orthorhombic Sn₂Ge₄SiC (space group Fmm2)
functional: HSE
remark: doubtful: the cell and its end members may not have kept one structure
alloy formation enthalpy from the Pmm2 parent compounds SnGe₂C and SnGe₂Si: -25.62 meV atom⁻¹